First-principles data

MgZnGe2O6 (R3) was studied in DFT-PBEsol, where its volume equals 9.9 Å³ per atom.
A sheet of ordered W0.5Mo0.5Te2 (uniaxial strain of +1.5% in the sheet plane, transverse to the shortest primitive vector, no Poisson relaxation) was studied in DFT-PBE, where its ionization potential equals 4.80 eV.
VNbO4 (Pmma) (uniaxial strain ∥ [010]: +3%) was studied in hybrid DFT (HSE06), where its theoretical band gap equals 0.00 eV.
SrAg2As2 (P4/nmm) was studied in DFT-PBEsol, where its volume equals 21.5 Å³ per atom.